Computed values

Compound & Symmetry & Case & Theory & Chroma C* & Share of sunlight that a flat surface absorbs [%] & Transmittance of daylight through a film 10 nm thick [%] & Width of the hyperbolic range of photon energy [eV] & Contrast of the reflectance between polarisations at 633 nm [points] \\
\hline
CaPd$_2$Ge$_2$ & I4/mmm, #139 & wavelength: 633, thickness: 10 & GGA-PBEsol & 15 & 39 & 49 & 0.00 & 19 \\